First-principles data

With r2SCAN ΔSCF on r2SCAN+rVV10 geometries, we obtain for a surface Mo atom (bonded to 10 Mo, and to F and C of the adsorbate; level with the adsorbate-free surface's top heavy atom; one of 2 alike) beside intact adsorbed CF2 on bare Mo(110) slab (adsorbate coverage of 0.89 per nm²) (remark: its lab check passed, but had no case like this; at best metastable, as a reacted form is lower) a core-level Mo 3d5/2 binding energy (from the Fermi level, calibrated to one measured line) of 227.84 eV, a core-level Mo 3d5/2 binding-energy shift (relative to the substrate's own line) of -0.05 eV, an initial-state part of the Mo 3d5/2 shift (relative to the substrate's own line) of 0.10 eV and a final-state (screening) part of the Mo 3d5/2 shift (relative to the substrate's own line) of -0.15 eV.